Calculated properties

formula; space group; case; method; ideal strength in tension [GPa]; tensile strain at maximum stress [%]
LiAgF4; C2/m; along: 0 0 1; r2SCAN; 4.7; 20
CsTlBr3; Fm-3m, #225; along: 1 0 0; r2SCAN+rVV10; 2.6; 16